Calculated properties

Li2PdP2O7 in Imma by G0W0 with the Bethe-Salpeter equation (from r2SCAN) => theoretical optical band gap (G0W0-BSE) 1.91 eV, lowest direct excitonic transition energy from G₀W₀ and the Bethe–Salpeter equation 1.93 eV, theoretical binding energy of the exciton associated with the optical gap 2.11 eV
T2-MgAl2C2 by G0W0 with the Wannier-Mott model (from r2SCAN) (remark: estimated for the indirect exciton, with the direct one at 4.03 eV, and with the binding by the Wannier-Mott model) => theoretical optical band gap (G0W0-BSE) 2.72 eV